Simulation summary

Calculations on a defect pair of a nitrogen atom occupying an oxygen lattice site and a gallium atom occupying an aluminum lattice site in corundum (Al₂O₃) (charge +2, C1 symmetry) with DFT-r2SCAN yield a N-O bond distance at the defect site of 1.478 Å and a net spin magnetic moment of 1 μ_B.